Simulation summary

- V<sub>3</sub>As<sub>2</sub>O<sub>8</sub> in No. 2: DFT-r2SCAN magnetic moment 0.0 μB per atom
- Fe<sub>2</sub>PtNi<sub>5</sub> in No. 47, -2% isotropic strain within the (001) plane: DFT-PBE magnetic moment 1.2 μB per atom
- CoZnO2 in P3m1, P3m1 order with 50% unlike pairs: PBE+U magnetic moment 0.8 μB per atom
- ScV3As5 in P-62m, at 6 GPa: DFT-PBEsol magnetic moment 0.2 μB per atom